Computed values

| crystal | symmetry | system | functional | remark | result | expt. |
|---|---|---|---|---|---|---|
| LiCrTi2N4 (lithium chromium titanium nitride) | Imma, No. 74 | - | PBEsol | - | shear modulus 182 GPa; E-modulus 433 GPa | - |
| RbK2ScV2O8 | P-3m1, No. 164 | - | HSE06 | - | calculated bandgap energy 4.7 eV | - |
| CdGaPS | R3m, No. 160 | - | r2SCAN | - | bulk modulus K 70 GPa | - |
| half-Heusler ZrPtSn | - | Vac_Zr^0, Zr-rich growth conditions | r2SCAN | - | defect formation enthalpy ΔHf 5.5 eV | - |
| C2F4 | P21/c, No. 14 | - | r2SCAN+rVV10 | - | average volume per atom 12 Å³/atom | - |
| Cs2CaF4 | I4/mmm | - | an optimally tuned hybrid (PBE-based) | - | tuned amount of Fock exchange in the short range 42.7 %; spread of the Wannier function used for tuning 1.33 Å² | - |
| Fe3Ni12Rh intermetallic | P4/mmm, No. 123 | - | r2SCAN | - | lowest antisite pair formation energy -0.12 eV | - |
| scheelite-type PbWO4 | - | - | r2SCAN+rVV10 | - | density 8.52 g/cm^3; energy relative to the most stable decomposition products -74 meV atom⁻¹; cohesive energy per atom 5.92 eV atom⁻¹ | density = 8.46 g/cm³ (given as specific gravity) |
| SrRh2 intermetallic | Fd-3m, No. 227 | - | r2SCAN | - | magnetic moment 0.2 μ_B/atom | - |
| GdFe5Si3 (gadolinium iron silicide) | P4/mmm, No. 123 | - | r2SCAN+rVV10 | - | bulk modulus K 138 GPa | - |
| kesterite Ag2ZnSiS4 | - | - | r2SCAN | - | shear modulus 19 GPa; E-modulus 53 GPa | - |
| RbWCl6 (rubidium tungsten chloride) | C2/c, No. 15 | - | r2SCAN | the magnetic order is undecided | maximum local magnetic moment 0.59 μB; saturation magnetisation μ_0M_s 0.05 T; energetic preference for ferromagnetism over the lowest-lying alternative ordering 0.0 meV per magnetic atom | - |